{"compound": "gaseous GeHMeCl2⁺", "system": "doublet, cation of: dichloro(methyl)germane", "method": "ωB97X-D3(BJ)", "Hirshfeld charge on the Ge atom [e]": 0.55, "Hirshfeld charge on the lone H on the central Ge [e]": 0.03, "Hirshfeld charge on the methyl ligand [e]": 0.12, "Hirshfeld charge on each Cl atom [e]": 0.15, "Hirshfeld spin population on the Ge atom": 0.01, "Hirshfeld spin population on the lone H on the central Ge": 0.00}
{"compound": "Li2AgSn", "space_group": "Fm-3m, No. 225", "system": "structure optimized with r2SCAN", "method": "LAK", "remark": "the lattice has imaginary phonons at 295 K in one or more functionals", "ballistic conductance per area (across the (001) plane) [×10¹⁵ S/m²]": 0.661, "ballistic conductance per area (across the (110) plane) [×10¹⁵ S/m²]": 0.691, "ballistic conductance per area (across the (111) plane) [×10¹⁵ S/m²]": 0.703}
{"compound": "amorphous Ga-Zn oxide (Ga:Zn = 2:1)", "system": "O atom (of those within 4 Å) whose 1s level changes most at interstitial H (charge -1)", "method": "LAK ΔSCF on r2SCAN geometries", "remark": "not checked against measurements; a learned potential made the glass; most sites include a lasting rearrangement of the glass; most sites probably have a lower form", "scatter (1σ) of the core-level O 1s binding-energy shift (over 6 sites) [eV]": 0.61}
{"compound": "the reaction AlH2F* → AlH2* + F* on Al-terminated γ-TiAl(110)", "method": "harmonic transition-state theory on rev-vdW-DF2", "remark": "this method missed its lab check on barriers; a bond is so stretched that an adsorbate may be little more than its pieces", "log10 of the forward rate constant in s⁻¹ (200 °C)": 6.8, "log10 of the forward rate constant in s⁻¹ (300 °C)": 7.9, "log10 of the forward rate constant in s⁻¹ (400 °C)": 8.7}
{"compound": "2H-MoSe2", "space_group": "P63/mmc", "system": "Zn on Mo's site, with the pure elements as reservoirs", "method": "rev-vdW-DF2 with HSE06 band edges", "remark": "not checked against measurements", "formation energy with Fermi level in mid gap [eV]": 4.10, "most stable charge with Fermi level in mid gap [e]": -1}
{"compound": "Rh thermal ALD process [RhCl(PF3)2]2/CH3CH2OH on Rh(111)", "system": "doses: 10 Pa for 2 s then 100 Pa for 10 s, with 5 s purges", "method": "a mean-field microkinetic model on r2SCAN+rVV10//rev-vdW-DF2 (worse than guessing on published processes)", "remark": "this model missed its lab check; the slab's lower magnetic state isn't used; no growth of Rh; that may be false, as this functional puts deposition too far uphill", "net Rh growth per cycle (100 °C) [atoms/nm²]": 0.00, "net Rh growth per cycle (200 °C) [atoms/nm²]": 0.00, "net Rh growth per cycle (300 °C) [atoms/nm²]": 0.00}
{"compound": "amorphous InGaZnO4 cooled from the melt at 270 K/ps", "system": "O atom (bonded to 2 In and 2 Zn at 2.01 to 2.22 Å), non-defective cell, melt-quench realization 8", "method": "r2SCAN with semicore states", "remark": "such values missed their lab check; a learned potential made the glass", "quadrupole coupling C_Q of ¹⁷O [MHz]": 1.38}
{"compound": "gaseous ZnMe(OiPr)", "system": "name: isopropoxo(methyl)zinc", "method": "r2SCAN-D4//ωB97X-D3(BJ)", "remark": "not checked against measurements; the ion is at best metastable", "adiabatic electron affinity [eV]": -0.10, "anion vertical detachment energy [eV]": 1.06}